Computed values

r²SCAN+rVV10 gives Pm-3m Ti3AlN(110) on Fddd Sc2Te3(001) a shortest interatomic distance across the interface of 2.76 Å and an interfacial dipole of -1.12 eV.